Computed values

Calculations on intermetallic Ti6Rh5Pd (Immm, orthorhombic) with r²SCAN yield a nearest neighbours (Ti–Rh) of 2.67 Å and a nearest neighbours (Ti–Pd) of 2.73 Å.

Calculations on intermetallic Y2PdPt3Ga4 (P-4m2, tetragonal) with r²SCAN yield a mean Bader charge (Y) of 1.85 e, a mean Bader charge (Pd) of -0.60 e, a mean Bader charge (Pt) of -1.54 e and a mean Bader charge (Ga) of 0.38 e.

Calculations on Hf4NS5 (C2/m, monoclinic) with r²SCAN yield a colour CIELAB (L*) of 74, a colour CIELAB (a*) of -1, a colour CIELAB (b*) of 9 and a colour CIELAB (C*) of 9.

Calculations on Cu4ScSe4 (copper scandium selenide) (I-42m, tetragonal) with r²SCAN yield a bulk modulus of 68 GPa.

Calculations on BiSbTe3 (P2/m, monoclinic) with r2SCAN+rVV10 yield a bulk modulus of 30 GPa.

Calculations on YHSe (P-6m2, hexagonal) with r²SCAN yield a shear modulus of 67.0 GPa, a Young's modulus of 160 GPa, a Poisson ratio of 0.19, a density of 5.61 g/cm³, a hydrostatic bulk modulus of 87.3 GPa and a universal anisotropy index of 0.03.

With r²SCAN, we obtain for intermetallic NbPt3 (Pmmn, orthorhombic) a states at the Fermi level per eV per atom of its element (Nb 4d) of 0.74 and a states at the Fermi level per eV per atom of its element (Pt 5d) of 0.36.

With r²SCAN, we obtain for Pd2SnSb (palladium tin antimonide) (P-6m2, hexagonal) a reflectance (450 nm) of 56 %, a reflectance (550 nm) of 68 %, a reflectance (633 nm) of 67 % and a reflectance (650 nm) of 66 %.

Calculations on intermetallic TiIrPdGa (I-4m2, tetragonal) with r²SCAN yield a states at the Fermi level per eV per atom of its element (Ti 3d) of 0.27, a states at the Fermi level per eV per atom of its element (Ir 5d) of 0.092, a states at the Fermi level per eV per atom of its element (Pd 4d) of 0.10, a states at the Fermi level per eV per atom of its element (Ga 4s) of 0.003 and a states at the Fermi level per eV per atom of its element (Ga 4p) of 0.072.

Calculations on intermetallic NbVCo (Imma, orthorhombic) with r²SCAN yield a unscreened plasma energy of free electrons of 3.17 eV, a least unscreened plasma energy over polarisations of 3.10 eV, a lowest plasmon of 9.89 eV, a sunlight absorbed by an opaque piece of 37 %, a daylight through a 10 nm film of 13 % and a width of hyperbolic range of 0.00 eV.

With r²SCAN, we obtain for V3Ru (Immm) (remark: metallic, and in good metals electrons carry most of the heat) an electronic thermal conductivity by Wiedemann Franz at 300 K of 74 W/(m K), a bulk over shear modulus of 2.44, a longitudinal sound speed of 6.80 km/s, a transverse sound speed of 3.50 km/s, a mean sound speed of 3.92 km/s, a Debye temperature of 494 K and a minimum lattice thermal conductivity of 1.4 W/(m K).

Calculations on La2Ir3AgGe4 (P-4m2) with r²SCAN yield a states at the Fermi level of 0.47 per eV per atom.